First-principles data

monoclinic HfO2 in P21/c, interstitial C, charge +3, spin 1/2, about C1 symmetry, nucleus: Hf with 7 O at 2.01 to 2.33 Å, 4.52 Å from the atom with the most spin by DD-PBE0 on HSE06 geometries (remark: this charge is never the stable one; the isotropic part lacks core polarization) -> isotropic component of the ¹⁷⁷Hf hyperfine tensor 12.5 MHz, axial part (A∥ − A_iso)/2 of the ¹⁷⁷Hf hyperfine tensor 0.97 MHz